Simulation summary

When the reaction Ru(EtCp)(dmpd) → C14H19Ru* + H* (by C-H scission; Ru(EtCp)(dmpd) = (2,4-dimethylpentadienyl)(ethylcyclopentadienyl)ruthenium) on clean Cu(111) (0.88 nm² cell) is calculated with r2SCAN+rVV10 (remark: crowded by its periodic images), the partial charge of the reacting Cu atom at the transition state from Bader analysis is 0.21 e, the partial charge of the reacting C atom at the transition state from Bader analysis is -0.31 e and the partial charge of the reacting H atom at the transition state from Bader analysis is -0.09 e.
We ran optB88-vdW//rev-vdW-DF2 on the C<sub>2</sub>H<sub>2</sub> adsorbate on the Co/Si-terminated CoSi(100) facet (remark: the same calculation in rev-vdW-DF2 missed its lab check) and found that its adsorption energy, with more negative values meaning stronger binding is -1.93 eV and its formation energy relative to CH<sub>4</sub>(g) and H<sub>2</sub>(g) is 2.50 eV.
We ran transition-state theory on optB88-vdW//r2SCAN+rVV10 on the reaction O-H* + InMe3 → O-InMe2* + CH4 (InMe3 = trimethylindium) at a full inhibitor layer of (dimethylamino)trimethylsilane (bound by SiMe3(NMe2) + H* → SiC3H9* + C2H7N; 2.8 per nm²) on a-SiO<sub>2</sub> with an OH site density of 4.1 sites/nm² (1.45 nm² cell, gas at 10 Pa) (remark: not checked against measurements; one patch of a glass that a learned potential made; the slab has a lower form; with estimated vibrations) and found that its base-10 logarithm of the per-site net rate in s⁻¹ at 150 °C, assuming no competing reactions is -10.4, its base-10 logarithm of the per-site net rate in s⁻¹ at 250 °C, assuming no competing reactions is -9.0 and its base-10 logarithm of the per-site net rate in s⁻¹ at 350 °C, assuming no competing reactions is -8.0.
When a surface Ti atom (bonded to 3 O, and to 2 F of the adsorbate; 1.0 Å above the adsorbate-free surface's top heavy atom) beside reacted F2 (split into 2 × F (on Ti)) on TiN(111) covered by 2/3 ML O + 1/3 ML OH, both on the N sites that continue the bulk lattice (coverage 1.08 per nm²) is calculated with r2SCAN ΔSCF on r2SCAN+rVV10 geometries (remark: its lab check passed, but had no case like this; an idealized termination; its calibration, in a metal, may not carry over; other products may be lower), the Ti 2p3/2 binding energy (referenced to the Fermi level, calibrated to one measured line) is 456.49 eV.